crystal & measured & theory & Fe spin moment [μB] \\
\hline
β-FeSO$_4$ & FeSO4 (orthorhombic, Cmcm): ordered moment = 4.1 μB (for Fe, 4.2 K) & BLYP & 3.30 \\